the aqueous cleavage of the Si-O bond of Si(OH)F2-OSi(OH)3 (a cluster model of SiO2) by F⁻, 3 further explicit waters, etchant at 1 mol/L, associative path; ωB97M-V/C-PCM//B3LYP-D4 (remark: this method missed its lab check); Gibbs energy barrier at 25 °C (largest rise from the reactants or any minimum reached first): 77.4 kJ/mol; log10 of the Eyring rate per bond in s⁻¹ (25 °C, 1 mol/L of etchant): -0.8